| Compound | Functional | Energy from the start [eV] |
|---|---|---|
| Si: the Si(001) surface with 2 O and 4 H added, and 2 Si removed, structure f85f68 | PBEsol | -5.22 |
| GaN: GaN with 2 Ga and 1 Mg added, in charge state +2, structure 562784 | PBEsol | 1.02 |
| HfO2: polar orthorhombic HfO2 with 5 H added, in charge state +1, structure 966b22 | PBEsol | -0.08 |
| MoS2: monolayer MoS2 with 1 C and 1 H added, and 3 S removed, structure 858823 | DFT (r2SCAN) | 0.14 |
| SiO2: α-quartz with 1 F and 2 H added, in charge state −1, structure 9722ab | DFT (r2SCAN) | -1.66 |